Formula  Symmetry  Case  Functional  Calculated widest gap near the Fermi level [eV]  Calculated gap between filled and empty levels [eV]
LaP<sub>2</sub>  Cc, No. 9  Ba<sub>La</sub> (site 3 of 4), 1 in 8  HSE06  0.930  0.000